Computed values

| Crystal | Space group | System | Method | Result |
|---|---|---|---|---|
| VWO5 | I4mm, #107 | - | CHGNet 0.3.0 (machine-learned potential) | min. optical phonon freq. at Γ (imag. as negative) -215.8 1/cm |
| L10 TaIr | - | - | PET-OMat-S (machine-learned potential) | min. optical phonon freq. at Γ (imag. as negative) 117.9 1/cm |
| SiC | P3m1, #156 | - | PBEsol | min. optical phonon freq. at Γ (imag. as negative) 177.7 1/cm |
| NaCrNbS4 | P2/m, #10 | - | PET-OMat-S (machine-learned potential) | min. optical phonon freq. at Γ (imag. as negative) -86.02 1/cm |
| GaAlP2 | P-4m2 | -1% biaxial strain in the (001) plane | PBE | min. optical phonon freq. at Γ (imag. as negative) 120.3 1/cm; direction-averaged optical dielectric constant 9.288; isotropically averaged refractive index n(λ → ∞) 3.048 |
| SnSi5 | P3m1, #156 | - | PET-OMAD-S (machine-learned potential) | min. optical phonon freq. at Γ (imag. as negative) 57.61 1/cm |
| NaNbS2 | P6_3/mmc, #194 | +1.5% biaxial strain in the (10-10) plane | PBE | min. optical phonon freq. at Γ (imag. as negative) 47.03 1/cm |
| Hg2ZnS2Se | P3m1, #156 | - | r²SCAN+rVV10 | min. optical phonon freq. at Γ (imag. as negative) 16.43 1/cm |
| ordered BeHg1.5Zn1.5S4 | P3m1, #156 | - | PET-OMAD-S (machine-learned potential) | min. optical phonon freq. at Γ (imag. as negative) 19.48 1/cm |
| ordered Sn0.25Si0.75 | P-4m2, #115 | +2.25% uniaxial strain along [110] | GFN1-xTB (tight binding) | min. optical phonon freq. at Γ (imag. as negative) 74.15 1/cm |
| CdCN2 | R-3m, #166 | - | PBEsol | min. optical phonon freq. at Γ (imag. as negative) 193.8 1/cm |
| ScCu2 | I4/mmm | - | PW91 | min. optical phonon freq. at Γ (imag. as negative) 160.5 1/cm |
| Ta5CrN6 | P-31m, #162 | - | SevenNet-l3i5 (machine-learned potential) | min. optical phonon freq. at Γ (imag. as negative) -249.7 1/cm |
| TaZrSi2 | Pmc2_1, #26 | - | MACE-MPA-0 (machine-learned potential) | min. optical phonon freq. at Γ (imag. as negative) 85.60 1/cm |
| ordered PbTe0.5S0.5 | P4/mmm, #123 | +3.6% shear strain between [110] and [001] | PET-OMAD-S (machine-learned potential) | min. optical phonon freq. at Γ (imag. as negative) -81.03 1/cm |
| YTaO4 | P-4m2, #115 | - | SevenNet-0 (machine-learned potential) | min. optical phonon freq. at Γ (imag. as negative) -133.0 1/cm |
| KLuS2 | R-3m, #166 | +3% biaxial strain in the (10-10) plane | r2SCAN | min. optical phonon freq. at Γ (imag. as negative) 86.57 1/cm; direction-averaged optical dielectric constant 4.434; isotropically averaged refractive index n(λ → ∞) 2.106 |
| HfSSe | P2/m, #10 | -1% uniaxial strain along [001] | PET-OMat-S+D3(BJ) (machine-learned potential) | min. optical phonon freq. at Γ (imag. as negative) 58.91 1/cm |
| LiCNS | P6_3mc, #186 | - | PBEsol | min. optical phonon freq. at Γ (imag. as negative) 22.98 1/cm; direction-averaged optical dielectric constant 2.591; isotropically averaged refractive index n(λ → ∞) 1.610; birefringence (n_e − n_o) 0.345 |
| RuCoNiSi6 | I4mm, #107 | - | SevenNet-0 (machine-learned potential) | min. optical phonon freq. at Γ (imag. as negative) 58.27 1/cm |
| HfTe2 | P-3m1, #164 | +2% biaxial strain in the (0001) plane | r²SCAN+rVV10 | min. optical phonon freq. at Γ (imag. as negative) 89.08 1/cm |
| Al2Ru | P-3m1 | - | PET-OMAD-S (machine-learned potential) | min. optical phonon freq. at Γ (imag. as negative) 170.1 1/cm |
| ordered Rb0.5K0.5Au | Fm-3m, #225 | - | PBEsol | min. optical phonon freq. at Γ (imag. as negative) 31.22 1/cm |
| MoSTe | - | sheet, +1% biaxial strain in its plane | PBE | min. optical phonon freq. at Γ (imag. as negative) 156.9 1/cm |